Calculated properties

When CsK2ScP2O8 (space group P-3m1) (+2.4% uniaxial strain along [11-20], other dimensions held) is calculated with r²SCAN, the calculated bandgap energy is 4.55 eV.
When InB3N4 (space group P-43m) (at 3 GPa) is calculated with M06-SX, the calculated bandgap energy is 5.04 eV.